Calculated properties

When the gas-phase dissociative ionization e⁻ + ZrCl4(AsH3) → ZrCl4 + AsH3⁺ + 2 e⁻ is calculated with ωB97M-V//ωB97X-D3(BJ) (remark: not checked against measurements), the thermochemical threshold energy at 0 K is 10.00 eV. When the gas-phase dissociative ionization e⁻ + Pd(OH) → Pd + OH⁺ + 2 e⁻ is calculated with r²SCAN-D4//ωB97X-D3(BJ) (remark: not checked against measurements), the thermochemical threshold energy at 0 K is 15.60 eV. We ran r²SCAN-D4//ωB97X-D3(BJ) on the electron-impact fragmentation of HCO gas into the cation CO⁺ and the atomic anion H⁻ (remark: not checked against measurements) and found that its thermochemical threshold energy at 0 K is 14.10 eV. When the gas-phase ion-pair formation e⁻ + InHI → InI⁺ + H⁻ + e⁻ is calculated with CCSD(T)//ωB97X-D3(BJ) (remark: not checked against measurements), the thermochemical threshold energy at 0 K is 8.87 eV. We ran CCSD(T)//ωB97X-D3(BJ) on the reaction AlH₂(SiH₃)(g) + e⁻ → AlH(SiH₃)(g) + H⁻(g) (remark: not checked against measurements) and found that its thermochemical threshold energy at 0 K is 2.79 eV. We ran r²SCAN-D4//ωB97X-D3(BJ) on the gas-phase dissociative electron attachment e⁻ + ZnEt2(NH3) → ZnEt(NH3)⁻ (as loosely held pieces) + C2H5 (remark: not checked against measurements) and found that its thermochemical threshold energy at 0 K is 1.98 eV. When the gas-phase dissociative ionization e⁻ + SnMe2(iPr) → SnMe2 + iPr⁺ + 2 e⁻ is calculated with PBE0-D3(BJ)//ωB97X-D3(BJ) (remark: not checked against measurements), the thermochemical threshold energy at 0 K is 8.69 eV. When the gas-phase dissociative electron attachment e⁻ + Si(O)MeCl → SiOCl + CH3⁻ is calculated with B2GP-PLYP-D3(BJ)//ωB97X-D3(BJ) (remark: not checked against measurements), the thermochemical threshold energy at 0 K is 3.64 eV. We ran CCSD(T)//ωB97X-D3(BJ) on the gas-phase ion-pair formation e⁻ + SeH(OiPr) → SeH⁻ + OiPr⁺ (rearranged) + e⁻ (remark: not checked against measurements) and found that its thermochemical threshold energy at 0 K is 5.81 eV. We ran r²SCAN-D4//ωB97X-D3(BJ) on the gas-phase dissociative ionization e⁻ + In(allyl)3 → In(allyl)2⁺ + allyl + 2 e⁻ (remark: not checked against measurements) and found that its thermochemical threshold energy at 0 K is 7.66 eV. When the gas-phase dissociative ionization e⁻ + Ru(CO)2(CNMe) → Ru(CO)2⁺ + CNMe + 2 e⁻ (CNMe: methyl isocyanide) is calculated with r²SCAN-D4//ωB97X-D3(BJ) (remark: not checked against measurements), the thermochemical threshold energy at 0 K is 9.61 eV. When the gas-phase dissociative ionization e⁻ + MoMeCl → MoCl⁺ + CH3 + 2 e⁻ is calculated with B2GP-PLYP-D3(BJ)//ωB97X-D3(BJ) (remark: not checked against measurements), the thermochemical threshold energy at 0 K is 10.36 eV.